Computed values

According to r2SCANh, Al3InN2PAs [P1] has a volume of 16 Å³ per atom. According to r2SCAN+rVV10, SbAlO3 [R3m] has a volume of 11 Å³ per atom.